First-principles data

Compound; Symmetry; System; Theory; Remark; Result
4H-SiC; -; Ru replacing C (Ru_{C}), 4H polytype, quasi-cubic C site, charge q = 0, defect density 1 × 10²⁰ cm⁻³; HSE06 (partly with r²SCAN force constants) + T-matrix and Boltzmann transport; "the same calculation in r2SCAN missed its lab check; from a small supercell, whose images affect the defect strongly; rough, as it relaxed to another structure than r2SCAN's; that move may be an artifact of one k-point"; "lattice thermal conductivity perpendicular to the c axis at room temperature 147 W/mK; phonon thermal conductivity parallel to the c-axis at room temperature 131 W/mK"
ZnInGaO4; R3m; Mn replacing Zn (Mn_{Zn}), ordered cell, q = +3, 2 unpaired spins, no phonon-electron scattering, n_def = 1e20 cm⁻³, isotropic average; r²SCAN + T-matrix and Boltzmann transport; "this method missed its lab check on dopants that give free carriers; the defect's scattering is probably a little low; leaves out scattering by the defect's spin or reorientation; the real, disordered material conducts heat much less well"; "κ_lat at room temperature with boundary scattering (L = 20 nm) 4.29 W/mK; κ_lat at room temperature with boundary scattering (L = 100 nm) 6.61 W/mK; κ_lat at room temperature with boundary scattering (L = 1000 nm) 10.6 W/mK"